formula & case & method & remark & desorption energy of the volatile etch product [eV] \\
\hline
(001) CuCl$_{2}$ & reaction Cu(N2H4)* + 2 Cl* → Cu vacancy + CuCl2(N2H4)(g) at a top Cu atom (originally bonded to 4 Cl), in-plane supercell area: 1.67 nm2 & rev-vdW-DF2//r²SCAN+rVV10 & not checked against measurements; a lower magnetic state may exist; a state may be metastable; its electronic state is in doubt & 2.28 \\
α-AlF$_{3}$(01$\bar{1}$2) with one extra AlF$_{3}$ formula unit & reaction Al(py)* + 3 F* → AlF3(py)(g) (py = pyridine) at the added Al atom (originally bonded to 5 F), in-plane supercell area: 1.92 nm2 & r²SCAN+rVV10 & not checked against measurements; a state may be metastable & 2.92 \\
amorphous HfF4 & reaction Hf(hfac)3* + F* → Hf vacancy + HfF(hfac)3(g) at a top Hf atom (originally bonded to 6 F), 1.39 nm² cell & RPBE//r²SCAN+rVV10 & not checked against measurements; a state may be metastable; crowded by its periodic images; includes a rearrangement of the surface; one site of one small amorphous model & -2.37 \\
surface-fluorinated monoclinic ZrO$_{2}$($\bar{1}$11) (F coverage: 18.0 atoms/nm²) & reaction Zr* + 4 F* → Zr vacancy + ZrF4(g) at a top Zr atom (originally bonded to already come out onto the surface, 6.4 Å from its site, and has 6 F), on a reconstructed surface, cell area 1.33 nm² & RPBE//r²SCAN+rVV10 & not checked against measurements; the surface has many rebuilt forms, and lower ones may exist; the surface is metastable, as it has a lower form & 0.90 \\